DFT results

When orthorhombic Pt5Ga2 [Pnma, #62] is calculated with DFT-r2SCAN, the resistivity–mean free path product along the worst axis is 35.0 ×10⁻¹⁶ Ω m². We ran DFT-r2SCAN on orthorhombic ScZrGe4 [Amm2, #38] and found that its resistivity–mean free path product along the worst axis is 40.8 ×10⁻¹⁶ Ω m². We ran DFT-r2SCAN on CrFe6Al5 [Cmmm] and found that its resistivity–mean free path product along the worst axis is 68.1 ×10⁻¹⁶ Ω m². When orthorhombic V12RhGa3 [Pmmm, #47] is calculated with DFT-r2SCAN, the resistivity–mean free path product along the worst axis is 20.4 ×10⁻¹⁶ Ω m². When tetragonal Fe2RhPt [P4/mmm, #123] is calculated with DFT-r2SCAN, the resistivity–mean free path product along the worst axis is 20.0 ×10⁻¹⁶ Ω m². When monoclinic Ca3Pt4Si2 [C2/m, #12] is calculated with DFT-r2SCAN, the resistivity–mean free path product along the worst axis is 47.8 ×10⁻¹⁶ Ω m². We ran DFT-r2SCAN on orthorhombic CrIr3 [Pmmn, #59] and found that its resistivity–mean free path product along the worst axis is 11.1 ×10⁻¹⁶ Ω m². When monoclinic HfTi2NiPd3As4 [Pm, #6] is calculated with DFT-r2SCAN, the resistivity–mean free path product along the worst axis is 233 ×10⁻¹⁶ Ω m². When tetragonal MoCrNi2 [I4/mmm, #139] is calculated with DFT-r2SCAN, the resistivity–mean free path product along the worst axis is 15.4 ×10⁻¹⁶ Ω m². We ran DFT-r2SCAN on BaRhGa2 [Pmmn] and found that its resistivity–mean free path product along the worst axis is 46.0 ×10⁻¹⁶ Ω m². We ran DFT-r2SCAN on Ca4Pd4Si3 [C2/c] and found that its resistivity–mean free path product along the worst axis is 39.8 ×10⁻¹⁶ Ω m². We ran DFT-r2SCAN on orthorhombic BaMg5In2 [Immm, #71] and found that its resistivity–mean free path product along the worst axis is 22.6 ×10⁻¹⁶ Ω m². When CrNi14Cu [P4/mmm] is calculated with DFT-r2SCAN, the resistivity–mean free path product along the worst axis is 10.0 ×10⁻¹⁶ Ω m² and the current spin polarization is 21 %. When orthorhombic Sc2Mg3Cu2 [Cmmm, #65] is calculated with DFT-r2SCAN, the resistivity–mean free path product along the worst axis is 23.4 ×10⁻¹⁶ Ω m². When tetragonal La2Pt4GaGe3 [P-4m2, #115] is calculated with DFT-r2SCAN, the resistivity–mean free path product along the worst axis is 58.2 ×10⁻¹⁶ Ω m². We ran DFT-r2SCAN on orthorhombic LaCoZn2 [Cmcm, #63] and found that its resistivity–mean free path product along the worst axis is 37.6 ×10⁻¹⁶ Ω m². When trigonal Ca2RhIn6 [P-3m1, #164] is calculated with DFT-r2SCAN, the resistivity–mean free path product along the worst axis is 18.0 ×10⁻¹⁶ Ω m². We ran DFT-r2SCAN on Zr7As2P2 [Imm2] and found that its resistivity–mean free path product along the worst axis is 46.9 ×10⁻¹⁶ Ω m². We ran DFT-r2SCAN on monoclinic Sc4GaPSe2 [P2/m, #10] and found that its resistivity–mean free path product along the worst axis is 39.7 ×10⁻¹⁶ Ω m². When hexagonal Mg3PtAl3Sn2 [P-62m, #189] is calculated with DFT-r2SCAN, the resistivity–mean free path product along the worst axis is 43.0 ×10⁻¹⁶ Ω m². We ran DFT-r2SCAN on tetragonal SrAu4Al8Si [I4/mmm, #139] and found that its resistivity–mean free path product along the worst axis is 55.2 ×10⁻¹⁶ Ω m². We ran DFT-r2SCAN on rhombohedral Sc2FeRu3 [R-3m, #166] and found that its resistivity–mean free path product along the worst axis is 15.8 ×10⁻¹⁶ Ω m² and its current spin polarization is -5 %. We ran DFT-r2SCAN on Y4Ta2Ge3C3 [C2/c] and found that its resistivity–mean free path product along the worst axis is 101 ×10⁻¹⁶ Ω m². When tetragonal Y3Ni2B2N3 [I4/mmm, #139] is calculated with DFT-r2SCAN, the resistivity–mean free path product along the worst axis is 42.3 ×10⁻¹⁶ Ω m². We ran DFT-r2SCAN on Pd4GeSe8 [R-3m] and found that its resistivity–mean free path product along the worst axis is 24.9 ×10⁻¹⁶ Ω m². We ran DFT-r2SCAN on hexagonal MgMoB4 [P6/mmm, #191] and found that its resistivity–mean free path product along the worst axis is 32.4 ×10⁻¹⁶ Ω m². When tetragonal Eu4Cd2TlPb [P4/mmm, #123] is calculated with DFT-r2SCAN, the resistivity–mean free path product along the worst axis is 36.7 ×10⁻¹⁶ Ω m². We ran DFT-r2SCAN on tetragonal CaSc2Mg3 [P4/mmm, #123] and found that its resistivity–mean free path product along the worst axis is 20.9 ×10⁻¹⁶ Ω m². We ran DFT-r2SCAN on tetragonal LaNi2Si3 [I4/mmm, #139] and found that its resistivity–mean free path product along the worst axis is 40.7 ×10⁻¹⁶ Ω m². We ran DFT-r2SCAN on tetragonal MgTi2Ir3 [P4/mmm, #123] and found that its resistivity–mean free path product along the worst axis is 22.4 ×10⁻¹⁶ Ω m². We ran DFT-r2SCAN on rhombohedral Cr4Co8Al3Ge [R-3m, #166] and found that its resistivity–mean free path product along the worst axis is 25.6 ×10⁻¹⁶ Ω m² and its current spin polarization is 100 %. When tetragonal BaNi2Sn2 [P4/nmm, #129] is calculated with DFT-r2SCAN, the resistivity–mean free path product along the worst axis is 34.0 ×10⁻¹⁶ Ω m².